PET-OMat-S (machine-learned potential) predicts that B_C (site 2 of 6) in ZrSiC2 (space group P3m1) (on 1 of 24 sublattice sites) has a substitution energy E_sub of 0.91 eV.
PET-MAD-S 1.6 (machine-learned potential) gives Zr_La in lanthanum boride LaB6 (space group Pm-3m) (on 1 of 4 sublattice sites) a substitution energy E_sub of 3.02 eV.
SevenNet-l3i5 (machine-learned potential) gives Cd_Ga in CuPt-ordered Ga0.5Al0.5As (space group R3m) (on 1 of 7 sublattice sites) a substitution energy E_sub of 0.52 eV.
r2SCAN+rVV10 gives I_S (next to 3 Hf) in HfSnS2Se2 (space group P3m1) (on 1 of 8 sublattice sites) (remark: doubtful: it includes the strain energy of another functional's geometry) a substitution energy E_sub of 1.04 eV.
r²SCAN predicts that N_O (4-fold site) in ordered K0.5Na0.5TaO3 (space group P4/mmm) (on 1 of 24 sublattice sites) (remark: doubtful: it includes the strain energy of another functional's geometry) has a substitution energy E_sub of 5.26 eV.
SevenNet-0 (machine-learned potential) predicts that Ta substituting for Ti in TiSnS3Se (space group P3m1) (1 in 4) (remark: doubtful: it includes the strain energy of another functional's geometry) has a substitution energy E_sub of 0.79 eV.
PBEsol gives Ga substituting for Al in RuAl2 (space group P4/mmm) (1 in 16) (remark: doubtful) a substitution energy E_sub of 0.21 eV.
PBE gives Ni substituting for Co (next to 6 Co, 1 Ge and 6 Si) in Co4GeSi3 (space group R3) (1 in 16) (remark: doubtful: it includes the strain energy of another functional's geometry) a substitution energy E_sub of 0.07 eV.
r²SCAN predicts that O substituting for N in willemite-II Si3N4 (space group I-43d) (1 in 16) has a substitution energy E_sub of 1.29 eV.
PET-OMAD-S (machine-learned potential) predicts that Ta_W in hafnium tungsten oxide HfWO5 (space group Pmma) (on 1 of 4 sublattice sites) has a substitution energy E_sub of -1.10 eV.
PBEsol predicts that Ga_Si (site 4 of 7) in ordered Ge0.125Si0.875 (space group P21/m) (on 1 of 28 sublattice sites) has a substitution energy E_sub of 0.66 eV.
PET-OMat-S (machine-learned potential) predicts that Sr_Ba in Ba3Ac intermetallic (space group P63/mmc) (on 1 of 18 sublattice sites) has a substitution energy E_sub of 0.00 eV.
MACE-MPA-0 (machine-learned potential) gives Cl_C in Hf2CN (space group P-1) (on 1 of 8 sublattice sites) a substitution energy E_sub of 2.39 eV.
TPSS gives Cd_Ga in ordered Ga0.5Al0.5As0.5Sb0.5 (space group Pmm2) (on 1 of 8 sublattice sites) (remark: doubtful: it includes the strain energy of another functional's geometry) a substitution energy E_sub of 0.81 eV.
PBE predicts that Sb_As (site 2 of 2) in ordered TaAs0.75P0.25 (space group C2) (on 1 of 12 sublattice sites) has a substitution energy E_sub of 1.68 eV.
PET-OMat-S (machine-learned potential) gives As_S in alpha-Hg3S2Cl2 (on 1 of 8 sublattice sites) a substitution energy E_sub of 0.88 eV.